Simulation summary

According to optB86b-vdW on r2SCAN geometries, a Zn dopant on a Si site (Zn_{Si}) in orthorhombic titanium disilicide [Cmcm] (energetically preferred site among the inequivalent ones) (remark: not checked against measurements) has a defect formation energy of dissolved Zn, chemical potentials fixed by bulk Zn and bulk Si of 0.12 eV.
According to DD-r2SCAN, Ga on Zr's site next to Ga on Zr's site in monoclinic ZrO2 [P21/c] (in its lowest form at each charge) (remark: its two charges lie on unlike sites or axes; not checked against measurements) has a (0/-2) defect level above the top of the valence band of 1.88 eV, a dε(0/-2)/dP, referenced to the VBM of 4 meV/GPa and a shift per unit pressure of the (0/-2) trap depth measured from the conduction band edge, EC − ET of -3 meV/GPa.